Calculated properties

Compound	Case	Functional	Remark	Result
clean Al(111)	N atom (bonded to 2 C and Zr, and to Al of the surface; one of 2 alike) of intact adsorbed Zr(NMe2)4, coverage 0.91 per nm²	PBEsol ΔSCF on r2SCAN+rVV10 geometries	its lab check passed, but had no case like this	binding energy of the N 1s photoemission line (zero at the Fermi level, calibrated using one measured line) 398.77 eV
the reaction Ir(cod)(Cp)* + O* → Ir(cyclo[CCHCHCHCH])(cod)* + OH* on Ir(211)	cod: 1,5-cyclooctadiene	harmonic transition-state theory on optB88-vdW//rev-vdW-DF2	the same calculation in rev-vdW-DF2 missed its lab check on barriers; an adsorbate's ring lies on the surface, and has nearly left its metal; the barrier may be far too high, as the path may not begin at the reactant's lowest pose	log10 of the forward rate constant in s⁻¹ at 200 °C, per site at unit coverages -3.0; log10 of the forward rate constant in s⁻¹ at 300 °C, per site at unit coverages -0.3; log10 of the forward rate constant in s⁻¹ at 400 °C, per site at unit coverages 1.6; base-10 logarithm of the per-site reverse rate constant in s⁻¹ at 300 °C and unit coverages -10.2